DFT results

Ag$_{3}$TlS$_{2}$ [C2/m] / r2SCAN, of the electrons alone, at long wavelengths / refractive index 3.089 / birefringence 0.233
Ca6La6O3(BO3)8 [Cm] / DD-r2SCANH with spin-orbit coupling / excess of the least direct gap over the band gap by DD-r2SCANH 0.00 eV